Simulation summary

r2SCAN predicts that CaSiTeO6 in P312 has an electric field gradient (EFG) Vzz at tellurium nuclei of 3.93 ×10²¹ V/m², a Te-site field-gradient asymmetry parameter of 0.00, an electric field gradient (EFG) Vzz at oxygen nuclei of 9.98 ×10²¹ V/m², an O-site field-gradient asymmetry parameter of 0.78, a magnitude of the O quadrupole coupling constant of 6.18 MHz and a highest O NQR frequency of 1.69 MHz.
r2SCAN gives Rb3BaZn2F9 (rubidium barium zinc fluoride) in No. 164 an electric field gradient (EFG) Vzz at barium nuclei of -20.8 ×10²¹ V/m², a Ba-site field-gradient asymmetry parameter of 0.00, a magnitude of the Ba quadrupole coupling constant of 119 MHz, a highest Ba NQR frequency of 59.4 MHz, an electric field gradient (EFG) Vzz at zinc nuclei of 0.52 ×10²¹ V/m² and a Zn-site field-gradient asymmetry parameter of 0.00.
r2SCAN predicts that Co2Sb3Te in No. 6 has an electric field gradient (EFG) Vzz at tellurium nuclei of 11.6 ×10²¹ V/m² and a Te-site field-gradient asymmetry parameter of 0.17.
r²SCAN+rVV10 gives K2PdWS4 (potassium palladium tungsten sulfide) in No. 70 an electric field gradient (EFG) Vzz at sulfur nuclei of -4.21 ×10²¹ V/m², a S-site field-gradient asymmetry parameter of 0.80, a magnitude of the S quadrupole coupling constant of 7.06 MHz and a highest S NQR frequency of 3.89 MHz.